We ran r²SCAN on monoclinic YAu₆Sn (space group C2/m) and found that its 4d orbital population per Y atom (occupied states) is 2.3, its centre of gravity of the occupied Y 4d states with respect to the Fermi energy is -3.38 eV, its 5d orbital population per Au atom (occupied states) is 9.7, its centre of gravity of the occupied Au 5d states with respect to the Fermi energy is -4.71 eV, its 5s orbital population per Sn atom (occupied states) is 1.7 and its centre of gravity of the occupied Sn 5s states with respect to the Fermi energy is -7.32 eV.
We ran r²SCAN on orthorhombic SrCaAuSi₃ (space group Fmmm) and found that its unscreened intraband plasma energy is 1.94 eV, its minimum principal-axis bare plasma energy ħω_p,min is 1.53 eV, its lowest bulk plasmon energy is 13.19 eV, its solar absorptance at zero transmittance is 58 %, its visible light transmittance of a 10 nm film is 25 % and its spectral extent of optical hyperbolicity is 0.00 eV.